Computed values

TlAg15Mg8Ge8Se32 (space group P-4), (101) surface / DFT (r2SCAN) / surface energy: 0.4 J/m²
GdAg12Cd11Ga12AsTe35 (space group Cm), (001) surface / r2SCAN+rVV10 (remark: may be polar) / surface energy: 0.4 J/m²
Al2CuN4P (space group Pmn21), (230)-oriented surface / DFT (r2SCAN) / surface energy: 2.0 J/m²
BaGeSc (space group I4/mmm), (001)-oriented surface / DFT (r2SCAN) / surface energy: 0.2 J/m²
Ga4SnGeS2 (space group I-4), (112) surface / DFT (r2SCAN) (remark: may be polar) / surface energy: 0.6 J/m²
B12V5 (space group R-3m), (11-26)-oriented surface / DFT (r2SCAN) / surface energy: 2.9 J/m²
KMg4P3 (space group Cmcm), (010) surface / DFT (r2SCAN) / surface energy: 0.5 J/m²
Pt3W (space group Cm), (100)-oriented surface / DFT (r2SCAN) / surface energy: 2.5 J/m²
RbBO2 (space group R-3c), (0001) surface / DFT (r2SCAN) / surface energy: 0.3 J/m²
ordered MgSe0.75S0.25 (space group Pm-3m), (210)-oriented surface / r2SCAN+rVV10 / surface energy: 0.7 J/m²
F48Hf7Mg8Pb (space group Fm-3m), (100)-oriented surface / DFT (r2SCAN) (remark: may be polar) / surface energy: 0.6 J/m²
CaMnO3 (space group Pnma), (101) surface / DFT (r2SCAN) (remark: may be polar) / surface energy: 1.4 J/m²
Ni4ScSi (space group Cmmm), (130)-oriented surface, non-spin-polarized / DFT (r2SCAN) / surface energy: 2.2 J/m²
LaNa3O6 (space group P1), (100)-oriented surface / DFT (r2SCAN) (remark: may be polar) / surface energy: 0.7 J/m²
CMo2Nb3Si3 (space group P63/mcm), (11-22)-oriented surface / DFT (r2SCAN) / surface energy: 2.3 J/m²
Ba5OTl3 (space group P4/nmm), (110)-oriented surface / DFT (r2SCAN) / surface energy: 0.4 J/m²
BCaNi4 (space group P6/mmm), (21-30)-oriented surface, non-spin-polarized / DFT-PBEsol / surface energy: 2.1 J/m²
BiRuS (space group P213), (210) surface / DFT (r2SCAN) / surface energy: 0.7 J/m²
AlAu2Hf (space group Fm-3m), (111)-oriented surface / DFT-PBEsol / surface energy: 1.3 J/m²
CaLiMgN3Si (space group C2/m), (11-2)-oriented surface / DFT (r2SCAN) / surface energy: 1.2 J/m²
W2Tc3 (space group P42/mnm), (211) surface / DFT (r2SCAN) / surface energy: 3.3 J/m²
B2C2Pr (space group P4/mbm), (101)-oriented surface / DFT (r2SCAN) / surface energy: 1.8 J/m²
CaMgS2 (space group R-3m), (10-14)-oriented surface / r2SCAN+rVV10 / surface energy: 0.6 J/m²
CaCu12Se24Si6Sr5 (space group C2), (041)-oriented surface / DFT (r2SCAN) (remark: may be polar) / surface energy: 0.4 J/m²